Calculated properties

r2SCAN+rVV10 run on single Mg adatom on a free-standing pristine 1T-ZrS₂ monolayer, where it lands (remark: the spin state depends on the k-mesh) finished: Hirshfeld moment of Mg = 0.02 μB, net spin moment = 2 μB